First-principles data

formula; system; functional; remark; net Bader charge per area of the lower Rh [e/nm²]; net Bader charge per area of the TaN [e/nm²]; net Bader charge per area of the upper Rh [e/nm²]
fcc Rh(111) leads across roughly 10 Å of liquid-quenched TaN; lowest-energy of 3 small supercells, listed bottom upward, close-packed rows parallel, leads in a twin relation; DFT-r2SCAN; "a learned potential made the glass; the film is partly ordered"; -5.2; 11.4; -6.2